When KInCl3 (potassium indium chloride) [No. 148] is calculated with DFT (PBEsol), the formation energy is -1.5 eV/atom.